Simulation summary

formula	symmetry	case	theory	remark	result
the reaction CHCC* → CH* + C2* on Si-terminated CoSi2(111) precovered with 16.1 Si per nm²	-	1.12 nm² cell	rev-vdW-DF2	this method missed its lab check on clean surfaces' barriers; the barrier may be too high, as the path starts above the reactants' lowest state; the surface itself rearranges	activation barrier from the adsorbed reactant 2.43 eV; energy of the transition state less that on the clean surface, both relative to the gas 1.79 eV
gas-phase dissociative ionization e⁻ + InCp → In⁺ + Cp + 2 e⁻	-	-	CCSD(T)//ωB97X-D3(BJ)	not checked against measurements	thermochemical threshold energy at 0 K 8.99 eV
perovskite PbTiO3	-	(001) film at +1% biaxial strain, space group Amm2, pseudocubic axes a ≤ b, single domain at 0 K and fixed strain	GGA-PBEsol	the same calculation in r2SCAN+rVV10 missed its lab check; the cell is polar, so this may be a frozen ferroelectric's response	mean static permittivity 201; static permittivity normal to the film 172; static permittivity along a 215; static permittivity along b 215; static permittivity along c 172
amorphous In-Ga-Zn oxide (In:Ga:Zn = 1:3:2)	-	O atom (bonded to 2 Ga and 1 Zn; 3.71 Å from the defect) at an O vacancy holding one H (charge -1; as H on metal; the missing O was bonded to 1 In and 2 Ga; nearest metals Ga at 1.8 Å, Ga at 2.0 Å, Ga at 2.8 Å, In at 3.0 Å and Zn at 3.3 Å)	r²SCAN	not checked against measurements; a learned potential made the glass; metals trap two of the electrons, and in HSE06 such forms are almost never as stable as charge +1; includes a lasting rearrangement of the glass; without the cell's charged background, about 0.2 eV higher per unit of positive charge; with the core hole its sign may differ	initial-state O 1s binding-energy shift (relative to its element's mean in the defect-free film) 0.07 eV; initial-state O 1s binding-energy shift (relative to the same atom without the defect) -0.39 eV
rhodium (Rh)	Fm-3m	free-standing (111) slab, 1.1 nm thick,, slab of 5 atomic layers, ordered Cl adlayer (8 atoms/nm²) on the top surface	RPBE on rescaled r2SCAN geometries	not checked against measurements; the adsorbed atoms are so close that they probably repel and overlap	adsorption energy per Cl atom (against ½ Cl2, negative if bound, without zero-point energy) -0.87 eV
GaN (wurtzite), Sc content 33.3% of cation sites	-	(0001) layer biaxially strained by +1%, one Ga32Sc16N48 quasirandom cell, no configurational averaging	r²SCAN	the same calculation in r2SCAN+rVV10 missed its lab check	optical permittivity perpendicular to c 5.78; optical permittivity along c 5.94
*Ir(CH2CHCH2)3 → *Ir(CH2CHCH2)2(CH2CCH2) + *H over Ir(111)	-	-	optB88-vdW//rev-vdW-DF2	the same calculation in rev-vdW-DF2 missed its lab check	activation barrier from the adsorbed reactant 0.37 eV; energy of the transition state relative to the gas-phase reactant -1.03 eV
single gas-phase pair of neutral Ar and Zr atoms	-	lowest state found, E(AB) − E(A) − E(B)	scalar-relativistic LDA	not checked against measurements	interaction energy (1.2 Å apart) 57.99 eV; interaction energy (1.3 Å apart) 39.15 eV; interaction energy (1.4 Å apart) 26.61 eV; interaction energy (1.5 Å apart) 18.07 eV; interaction energy (1.6 Å apart) 12.22 eV; interaction energy (1.8 Å apart) 5.231 eV
free-standing (100) slab of polar orthorhombic (Pca21) ZrO2 with 6 cation layers	-	c as the polar axis, uptake of 4 H2O per surface in a 26 Å² cell	HSE06 on r2SCAN+rVV10 geometries	not checked against measurements; some molecules are loosely bound and turn easily; sensitive to the arrangement of H; the k-mesh can miss a band edge	electron affinity (from the bulk band edge, face with the higher vacuum level) 2.54 eV; electron affinity (from the bulk band edge, face with the lower vacuum level) 0.97 eV
surface reaction C2H2* + O* ⟶ CHC* + OH* on the Mo(110) slab	-	-	rev-vdW-DF2	-	C-H distance in the transition state (breaking bond) 1.52 Å; H-O distance in the transition state (forming bond) 1.25 Å; magnitude of the transition state's imaginary frequency (rigid slab) 1583 cm-1; net Bader charge on the adsorbate in the transition state -2.05 e; zero-point correction to the forward barrier -0.14 eV
CHCHCHCCH* dissociation to CHCHCH* + CHC* on TaSi2(10-12)-Si	-	-	RPBE//rev-vdW-DF2	-	activation barrier from the adsorbed reactant 1.34 eV
rutile SnO2	P42/mnm	Cu on Sn's site, in its lowest form at each charge	DD-r2SCAN	the spin is unsure; the supercell may bias an open shell's anisotropy; not checked against measurements	lowest principal value of the elastic dipole (positive if it expands the crystal) (charge 0) -10.2 eV; middle principal value of the elastic dipole (positive if it expands the crystal) (charge 0) -6.8 eV; highest principal value of the elastic dipole (positive if it expands the crystal) (charge 0) -1.2 eV